Calculated properties

Within PBEsol, the (11-20) surface of EuAl2Ge2 (space group P-3m1) (8.4 Å film) is found to have a surface energy of 1.0 J/m2.
Within MS0, a tetragonal AuHfNb(100) slab (space group P4/nmm) (3.4 Å film) (remark: doubtful: it includes the strain energy of another functional's geometry) is found to have a surface energy of 2.1 J/m2.
The (010) surface of La2WMoC3 (space group Cm) (8.5 Å film) was studied in HSE06 (remark: doubtful: it includes the strain energy of another functional's geometry), where its surface energy equals 1.6 J/m2.
Within r2SCAN+rVV10, the (100) surface of Rb2MgHF3 (space group Immm) (6.1 Å film) is found to have a surface energy of 0.5 J/m2.
Within LDA, the (001) surface of YAgSnTe3 (space group P21/m) (9.4 Å film) (remark: doubtful: it includes the strain energy of another functional's geometry) is found to have a surface energy of 0.4 J/m2.
Within WC, the (010) surface of InAl2Sb3 (space group Cc) (6.7 Å film) (remark: doubtful: it includes the strain energy of another functional's geometry) is found to have a surface energy of 0.6 J/m2.
a monoclinic Al6NiTi(010) slab (space group C2/m) (9.8 Å film) was studied in r2SCAN (remark: doubtful: it includes the strain energy of another functional's geometry), where its surface energy equals 1.5 J/m2.
a trigonal Co2HfP2(11-20) slab (space group P-3m1) (12.7 Å film) was studied in PBEsol, where its surface energy equals 2.2 J/m2.
a trigonal AlGa2Ni2(11-20) slab (space group P-3m1) (8.0 Å film) was studied in HISS+SOC (remark: doubtful: it includes the strain energy of another functional's geometry), where its surface energy equals 1.7 J/m2.
Within HISS, the (100) surface of MoCoP (space group Pnma) (11.5 Å film) (remark: doubtful: it includes the strain energy of another functional's geometry) is found to have a surface energy of 3.6 J/m2.
Within HSE06, a tetragonal AgAl2Zr2(100) slab (space group P4/mbm) (9.9 Å film) (remark: doubtful: it includes the strain energy of another functional's geometry) is found to have a surface energy of 1.9 J/m2.
Within HSE06, the (11-20) surface of ZnO (space group R3m) (4.8 Å film) is found to have a surface energy of 1.1 J/m2.
a tetragonal CSi7(100) slab (space group I-42m) (10.3 Å film) was studied in Tersoff (force field), where its surface energy equals 2.2 J/m2.
Within WC, the (110) surface of BaSr3Pd (space group Cmc21) (22.2 Å film) (remark: doubtful: it includes the strain energy of another functional's geometry) is found to have a surface energy of 0.7 J/m2.
an orthorhombic Cs2H2Pd(001) slab (space group Pnnm) (16.3 Å film) was studied in optB88-vdW (remark: doubtful: it includes the strain energy of another functional's geometry), where its surface energy equals 0.3 J/m2.
a trigonal AuY3Zn2(11-20) slab (space group P-3m1) (7.5 Å film) was studied in HSE06 (remark: doubtful: it includes the strain energy of another functional's geometry), where its surface energy equals 1.1 J/m2.